First-principles data

## V6CoSe2 [P-62m, no. 189], in the unit cell of Ti6CoSe2
DFT-r2SCAN results
remark: doubtful
mean density of states in a window of roughly ±0.2 eV centred on EF: 0.894 states/eV per atom
near-EF spin polarization: -5.92 %